Simulation summary

Calculations on Y2RhSn in P21/m with PET-MAD-S 1.6 (machine-learned potential) (remark: without LO-TO splitting) yield a highest Γ-point phonon frequency of 175 cm-1.
With MACE-MPA-0 (machine-learned potential), we obtain for Sr₂RuCuO₆ in I4/m (remark: without LO-TO splitting) a highest Γ-point phonon frequency of 591 cm-1.
Calculations on Ru₂Ir₂Co in R3m with DFT-r2SCAN (remark: doubtful; without LO-TO splitting) yield a highest Γ-point phonon frequency of 257 cm-1.
Calculations on MnAsS₄ in C2/m with rVV10 (remark: without LO-TO splitting) yield a highest Γ-point phonon frequency of 343 cm-1.
Calculations on Co₄Ni in Immm with MEAM (force field) (remark: without LO-TO splitting) yield a highest Γ-point phonon frequency of 320 cm-1.
With DFT-PBEsol, we obtain for CsYCdBr6 in P312 (remark: without LO-TO splitting) a highest Γ-point phonon frequency of 203 cm-1.
Calculations on Y₅HfP₆ in C2/m with MACE-MPA-0 (machine-learned potential) (remark: without LO-TO splitting) yield a highest Γ-point phonon frequency of 318 cm-1.
Calculations on Au2Ag7 in P-62m with PET-OMat-S (machine-learned potential) (remark: without LO-TO splitting) yield a highest Γ-point phonon frequency of 154 cm-1.
Calculations on CaHOAt in C2/m with PET-MAD-S 1.6 (machine-learned potential) (remark: without LO-TO splitting) yield a highest Γ-point phonon frequency of 3657 cm-1.
Calculations on InBiTe2 in R-3m with PET-OMat-S (machine-learned potential) (remark: without LO-TO splitting) yield a highest Γ-point phonon frequency of 100 cm-1.
Calculations on MnCoSe2 in P-4m2 with rVV10 (remark: doubtful; without LO-TO splitting) yield a highest Γ-point phonon frequency of 291 cm-1.
With DFT-PBEsol, we obtain for MoNi8 in I4/mmm (remark: without LO-TO splitting) a highest Γ-point phonon frequency of 293 cm-1.
With EAM (force field), we obtain for CoPt₂Ni in R3̄m (remark: without LO-TO splitting) a highest Γ-point phonon frequency of 253 cm-1.
Calculations on Mo₃S₅Te in Cm with rVV10 (remark: without LO-TO splitting) yield a highest Γ-point phonon frequency of 422 cm-1.
Calculations on YPd₆Zn₅ in Cmmm with PET-MAD-S 1.6 (machine-learned potential) (remark: without LO-TO splitting) yield a highest Γ-point phonon frequency of 207 cm-1.
With SevenNet-l3i5+D3(BJ) (machine-learned potential), we obtain for HfP2O6F2 in P-3m1 (remark: without LO-TO splitting) a highest Γ-point phonon frequency of 1123 cm-1.
With PET-OMat-S (machine-learned potential), we obtain for Mg₃Y₂Co₂ in Cmmm (remark: without LO-TO splitting) a highest Γ-point phonon frequency of 246 cm-1.
With DFT-PBEsol, we obtain for MnAu2Ga in Fm-3m (remark: without LO-TO splitting) a highest Γ-point phonon frequency of 172 cm-1.
Calculations on Pt₇Ga₂Sn in I4/mmm with DFT-PBEsol (remark: without LO-TO splitting) yield a highest Γ-point phonon frequency of 247 cm-1.
With SevenNet-l3i5+D3(BJ) (machine-learned potential), we obtain for Ca2ScBiO6 in P21/c (remark: without LO-TO splitting) a highest Γ-point phonon frequency of 668 cm-1.
With PET-OMAD-S (machine-learned potential), we obtain for Ti₂VIr₃ in P4/mmm (remark: without LO-TO splitting) a highest Γ-point phonon frequency of 289 cm-1.
With DFT-PBEsol, we obtain for HfZrN₂ in Pmmn (remark: without LO-TO splitting) a highest Γ-point phonon frequency of 537 cm-1.
With DFT-PBEsol, we obtain for Rb₂PdBr₄Cl₂ in I4/mmm (remark: without LO-TO splitting) a highest Γ-point phonon frequency of 335 cm-1.
Calculations on Pd2AsSe in P21/c with DFT-PBEsol (remark: without LO-TO splitting) yield a highest Γ-point phonon frequency of 219 cm-1.
Calculations on V₅Ir in Cmmm with DFT-PBEsol (remark: without LO-TO splitting) yield a highest Γ-point phonon frequency of 313 cm-1.
With MACE-MPA-0 (machine-learned potential), we obtain for Ti₂TaZn in P4/mmm (remark: without LO-TO splitting) a highest Γ-point phonon frequency of 218 cm-1.
With MACE-MPA-0 (machine-learned potential), we obtain for Au₂AgInSb in P3m1 (remark: doubtful: it relaxed to a cell whose proportions differ from the given one's by over 8%; without LO-TO splitting) a highest Γ-point phonon frequency of 110 cm-1.
Calculations on CoPt₃Se₈ in R3̄m with rVV10 (remark: without LO-TO splitting) yield a highest Γ-point phonon frequency of 237 cm-1.
Calculations on TiNb₃C₂N₂ in I4/mmm with PET-OMat-S (machine-learned potential) (remark: without LO-TO splitting) yield a highest Γ-point phonon frequency of 563 cm-1.
Calculations on PtNiCu₃ in Imm2 with EAM (force field) (remark: without LO-TO splitting) yield a highest Γ-point phonon frequency of 280 cm-1.
Calculations on LaNiCuAl₂ in P4/nmm with DFT-PBEsol (remark: without LO-TO splitting) yield a highest Γ-point phonon frequency of 300 cm-1.
With PET-OMat-S (machine-learned potential), we obtain for NiGeP3 in Cc (remark: without LO-TO splitting) a highest Γ-point phonon frequency of 462 cm-1.